Computed values

| Crystal | Space group | Case | expt. | Theory | Remark | Mean electron mass [electron masses] |
|---|---|---|---|---|---|---|
| carbon dioxide (CO₂) | P4₂/mnm | - | - | DFT-LDA | - | 1.06 |
| chalcopyrite magnesium silicon diphosphide | - | -4.5% uniaxial strain along [110] | - | MS-B86bl | - | 0.34 |
| In₇GaSe₄S₄ | P3m1 | +1.5% uniaxial strain along [0001], other dimensions held | - | r²SCAN+D3(BJ) | - | 0.20 |
| C₆H₃Cl₂NO₂ | P2₁/m | at 4 GPa | - | AM05 | - | 1.95 |
| Al₃Cu₃SeS₅ | P31m | on the lattice of Sc3Cu3SeS5 | - | r²SCAN+D3(BJ) | - | 0.37 |
| InSbSSe₂ | P3m1 | +1% uniaxial strain along [11-20] | - | rev-vdW-DF2 | - | 0.16 |
| PbMgS2 | P3m1 | at 8 GPa | - | optB86b-vdW | - | 0.49 |
| ZrSn₂PtS₈ | P3m1 | +1% uniaxial strain along [1-100] | - | r²SCAN+rVV10 | doubtful | 0.66 |
| C₁₀H₂F₂O₂S₂ | C2/c | - | - | r²SCAN+rVV10 | - | 4.40 |
| GeSc₂S₄ | C2/m | on the lattice of GeIn2S4 | - | DFT (PBEsol) | - | 0.67 |
| C₄H₅N₃O₂ | P1 | at 6 GPa | - | MN12-SX | doubtful | 2.05 |
| AsAt3 | R-3 | - | - | HSE06+D3(BJ) | - | 0.23 |
| Ho2CN2O2 | P-3m1 | at 20 GPa | - | DFT (r2SCAN) | doubtful | 8.20 |
| Sr₄Sn₃O₁₀ | I4/mmm | - | - | DFT (PBEsol) | - | 0.30 |
| Ba₂CdN₂ | I4/mmm | +0.5% uniaxial strain along [110] | - | GLLB-SC | doubtful | 0.66 |
| PbCa₃O₄ | Pm-3m | - | - | DFT-LDA | - | 0.71 |
| BiPTe3 | R3m | - | - | TASK | - | 0.23 |
| C₄H₁₀N₄O₂ | P-1 | at 1 GPa | - | rVV10 | doubtful: the cells may differ in a second way, such as a distortion that only some of them made, so their differences needn't come from the stated change | 1.90 |
| PbBrCl | Cmmm | - | - | DFT (PBEsol) | - | 0.31 |
| ScAl₃B₂N₆ | P3m1 | at 10 GPa | - | rev-vdW-DF2 | - | 0.95 |
| LuBiO₃ | R3c | - | - | DFT (r2SCAN) | - | 0.74 |
| SrPb4Se4S | Immm | - | - | DFT (r2SCAN) | doubtful | 0.22 |
| B₄PAsSb₂ | Amm2 | - | - | DFT (PBEsol) | - | 0.31 |
| Al2TiO5 | Pnnm | +3% biaxial strain in the (010) plane, other dimensions held | - | DFT (r2SCAN) | - | 2.37 |
| diindium trioxide (In₂O₃) | C2/m | at 10 GPa | In2O3 (Ia-3) at ambient pressure: electron mass 0.3 m_e (density-of-states) | SCAN+rVV10 | - | 0.17 |
| K2TlPO4 | Imm2 | -0.75% biaxial strain in the (001) plane | - | HLE17 | doubtful | 1.18 |
| Zn₄SeTe₂S | Cm | - | - | DFT (r2SCAN) | - | 0.16 |
| CdMgSeTe | Pmn21 | - | - | DFT (PBEsol) | - | 0.12 |
| Ruddlesden-Popper distrontium stannate | I4/mmm | at 1.5 GPa | - | DFT (r2SCAN) | - | 0.37 |
| C₈H₄As₂ | P2₁/c | - | - | r²SCAN+D4 | - | 1.27 |
| SiGeS₄ | I-4 | -3% biaxial strain in the (100) plane | - | DFT (r2SCAN) | - | 0.83 |
| CdCN2 | P21/c | on the lattice of HgCN2 | - | rev-vdW-DF2 | doubtful | 0.82 |